First-principles data

amorphous InGaZnO4 cooled from the melt at 270 K/ps, O atom (neighbours Ga at 1.85 Å (which has 4 O), In at 2.11 Å (5 O), In at 2.13 Å (5 O); 2.42 Å from the defect) at an O vacancy (charge +2; the missing O was bonded to 1 In, 1 Ga and 2 Zn; nearest metals Ga at 2.2 Å, In at 2.4 Å, Zn at 2.7 Å, Zn at 2.9 Å and Ga at 3.3 Å) | HSE06 on r2SCAN geometries (remark: such values missed their lab check; a learned potential made the glass) | quadrupole coupling C_Q of ¹⁷O 6.75 MHz | field-gradient asymmetry η 0.37